r2SCAN meta-GGA predicts that MgRh2Se4 in Fd-3m has a ΔE_f of -0.8 eV per atom. r2SCAN meta-GGA predicts that Ag1 Ba1 C3 N3 in P21/m, monoclinic has a volume per atom of 19 Å3/atom. HSE06 hybrid DFT predicts that O5 Ra4 Sr1 in R-3m, rhombohedral has a ΔE_f of -2.4 eV per atom. HSE06 hybrid DFT predicts that Ag5 Bi1 Se4 in Cmc21, orthorhombic has a computed band gap E_g of 0.8 eV. DFT (PBE) gives Bi1 O4 V1 in P3121, trigonal a ρ of 4.86 g/cc, an energy above the convex hull of competing phases of 23 meV atom⁻¹ and a cohesive energy E_c of 5.36 eV per atom. Experiment gives Bi1 O4 V1 (pucherite, Pbcn) a density of 6.63 g/cm³ (calculated from unit cell, X-ray). r2SCAN meta-GGA predicts that Ca3 Cs2 Ge8 in C2/m, monoclinic has a ρ of 4.15 g/cc, an energy above the convex hull of competing phases of 81 meV atom⁻¹ and a cohesive energy E_c of 3.38 eV per atom. r2SCAN meta-GGA gives Zr3Tl in Pm-3n a total magnetic moment per atom of 0.0 μ_B/atom. r²SCAN+rVV10 gives Au1 Lu1 O2 in R-3m, rhombohedral a computed minimum direct band gap of 2.84 eV. r2SCAN meta-GGA gives As2 Cs5 Cu1 in R-3m, rhombohedral a clamped-ion permittivity ε_∞ computed with the r2SCAN functional of 6.59. r2SCAN meta-GGA gives Al1 Ga3 O6 in Cm, monoclinic a ρ of 5.42 g/cc, an energy above the convex hull of competing phases of 5 meV atom⁻¹ and a cohesive energy E_c of 5.30 eV per atom. r2SCAN meta-GGA predicts that B1 Nb1 in Pnma, orthorhombic has a total magnetic moment per atom of 0.0 μ_B/atom. r2SCAN meta-GGA gives Co3 Ga1 Gd2 in R-3m, rhombohedral a ΔE_f of -0.2 eV per atom. r²SCAN+rVV10 gives PbZrO3 in R3c (gap: HSE06, wavelength: 589, thickness: 500) a computed Kane parameter E_p for the transition across the lowest direct bandgap of 3.34 eV. HSE06 hybrid DFT gives BeGa2O4 in Fd-3m a computed band gap E_g of 5.9 eV. DD-r²SCANH with spin-orbit coupling gives F6 Lu1 Na1 Rb2 in Fm-3m, cubic an E_g^dir − E_g (DD-r2SCANH) of 0.00 eV. HSE06 hybrid DFT gives Cs2 O4 Pt3 in Fmmm, orthorhombic a computed band gap E_g of 2.5 eV. r²SCAN+rVV10 gives Ag1 Re1 S4 in I222, orthorhombic a ρ of 4.78 g/cc, an energy above the convex hull of competing phases of 210 meV atom⁻¹ and a cohesive energy E_c of 4.08 eV per atom. DFT (PBE) gives B4 Ti1 Zr1 in P6/mmm, hexagonal a ρ of 5.36 g/cc, an energy above the convex hull of competing phases of 17 meV atom⁻¹, a cohesive energy E_c of 7.10 eV per atom and an electronic DOS g(E_F) of 0.11 per eV per atom. DFT (PBEsol) gives Cu1 Lu1 Sc1 Zn1 in P4/nmm, tetragonal a total magnetic moment per atom of 0.0 μ_B/atom. DFT (PBE) gives Ba3 Bi4 Hg3 in I-43d, cubic a computed band gap E_g of 0.0 eV. HSE06 hybrid DFT predicts that Sr6Lu17AgO32 in P1 has a total magnetic moment per atom of 0.0 μ_B/atom. r2SCAN meta-GGA gives Al1 Cu5 S4 in P-42m, tetragonal a ΔE_f of -0.4 eV per atom. r2SCAN meta-GGA gives Ge1 O5 Os1 Sr1 in C2/c, monoclinic a ΔE_f of -1.9 eV per atom. r2SCAN meta-GGA predicts that Fe2 Na1 O6 Pb1 in P1, triclinic has a volume per atom of 12 Å3/atom. r²SCAN+rVV10 gives Ba1 Cl1 I1 in Pnma, orthorhombic a ρ of 4.84 g/cc, an energy above the convex hull of competing phases of -54 meV atom⁻¹ and a cohesive energy E_c of 4.28 eV per atom. Experiment gives Ba1 Cl1 I1 (Pnma) a density of 4.6 g/cm³ (Eu-doped). r2SCAN meta-GGA predicts that In1 La6 Mg1 in Fm-3m, cubic has a ΔE_f of -0.2 eV per atom. DD-r²SCANH gives Al1 Li1 O2 in P63mc, hexagonal an E_g^dir − E_g (DD-r2SCANH) of 0.00 eV. r²SCAN with independent particles and HSE06's gap, at 589 nm predicts that Al1 Br2 Li1 Se1 in Cc, monoclinic (gap: HSE06, wavelength: 589, thickness: 500) has an index of refraction at λ = 589 nm (if hν is below the direct bandgap) of 1.94 and a birefringence Δn at 589 nm for a photon energy below the direct gap of 0.081. r²SCAN+rVV10 predicts that As1 Cs4 I1 in Pmc21, orthorhombic has a ΔE_f of -0.9 eV per atom. DFT (PBE) gives O4 Si1 Sn1 in I41/amd, tetragonal a total magnetic moment per atom of 0.0 μ_B/atom. r2SCAN meta-GGA gives O6 Re1 Sr2 Zr1 in I4/m, tetragonal a total magnetic moment per atom of 0.0 μ_B/atom. r²SCAN+U gives Gd2 Ge2 O12 Si1 W1 in C2, monoclinic a ρ of 6.83 g/cc.